Simulation summary

Q: What does hybrid DFT (HSE06) give for Hf0.5Zr0.5O2 with the monoclinic P21/c structure, Bi acceptors on 18.8% of the cation sublattice, O-site vacancies (4.69%) providing charge compensation (stress-free, one quasi-random Hf13Zr13Bi6O61 cell) (remark: not checked against measurements)?
A: The mean electronic dielectric constant is 4.60.

Task: estimate the hybrid DFT (HSE06) result for gadolinium and silicon co-doped monoclinic HfO2 (P21/c) on 12.5% and 6.25% of cation sites respectively, with 3.12% of O sites vacant for charge compensation (stress-free, one quasi-random Hf26Gd4Si2O62 cell) (remark: not checked against measurements).
Answer: mean electronic dielectric constant 4.04